{"formula": "RbPuGe2Cl8", "sg": "P-1", "xc": "r2SCAN+U", "field gradient Vzz (Rb) [×10²¹ V/m²]": -4.25, "field gradient's asymmetry (Rb)": 0.30, "quadrupole coupling size (Rb) [MHz]": 13.7, "highest NQR line (Rb) [MHz]": 6.96, "field gradient Vzz (Ge) [×10²¹ V/m²]": -12.9, "field gradient's asymmetry (Ge)": 0.51}
{"formula": "rhombohedral AgBiIn4S8", "sg": "#160", "xc": "r²SCAN", "electron mass (in the ab plane) [m_e]": 0.25, "electron mass (along c) [m_e]": 0.21}
{"formula": "tetragonal LaSc4Au5", "sg": "#123", "xc": "r²SCAN", "bulk modulus [GPa]": 106}
{"formula": "triclinic C15H20Cl2SiZr", "sg": "#2", "xc": "r2SCAN+rVV10 shifted to the HSE06 gap", "refractive index at long wavelengths": 1.76, "electronic permittivity": 3.11, "refractive index at 589 nm": 1.80, "birefringence at long wavelengths": 0.015, "birefringence at 589 nm": 0.016, "Abbe number": 27}
{"formula": "orthorhombic Ni3Ir", "sg": "#59", "xc": "r²SCAN", "sizes of spin moments (with spin-orbit coupling, Ni) [μB]": 0.86, "sizes of spin moments (with spin-orbit coupling, Ir) [μB]": 0.90, "net spin moment (with spin-orbit coupling) [μB per formula unit]": 3.33}
{"formula": "tetragonal La5Co2Ga", "sg": "#140", "xc": "r²SCAN", "nearest neighbours (La–Co) [Å]": 2.99, "nearest neighbours (La–Ga) [Å]": 3.34}
{"formula": "triclinic KInAs2O7", "sg": "#2", "xc": "r²SCAN", "elastic constant (C44) [GPa]": 21.9, "elastic constant (C55) [GPa]": 40.0, "elastic constant (C66) [GPa]": 22.1, "elastic constant (C14) [GPa]": 3.7, "elastic constant (C15) [GPa]": -3.7, "elastic constant (C16) [GPa]": -1.0}
{"formula": "rhombohedral CrVF6", "sg": "#148", "xc": "HSE", "calculated least direct gap [eV]": 3.74}
{"formula": "orthorhombic Cr5Ga", "sg": "#65", "xc": "r²SCAN", "resistivity times mean free path along worst axis [×10⁻¹⁶ Ω m²]": 451, "spin polarisation of current [%]": 53}
{"formula": "tetragonal Ag2HgSnS4", "sg": "#121", "measured": "Ag2HgSnS4 (orthorhombic): band gap 1.45 eV (77 K)", "xc": "r²SCAN", "r2SCAN gap without the coupling [eV]": 0.31}
{"formula": "orthorhombic Mg2Pt3Al", "sg": "#65", "xc": "r²SCAN", "states at the Fermi level [per eV per atom]": 0.19}
{"formula": "tetragonal Sc2TiRu5Si2", "sg": "#127", "xc": "r²SCAN", "interband ε2 (0.5 eV)": 42, "interband ε2 (0.75 eV)": 21, "interband ε2 (1 eV)": 12, "interband ε2 (1.25 eV)": 13, "interband ε2 (1.5 eV)": 16, "interband ε2 (2 eV)": 21}